DFT results

MACE-MPA-0 (machine-learned potential) predicts that ZrAgCu4 (F-43m) has an energy of formation of -0.16 eV per atom. PBEsol predicts that Cs₂TaOI₄Br (I4mm) has an energy of formation of -1.51 eV per atom.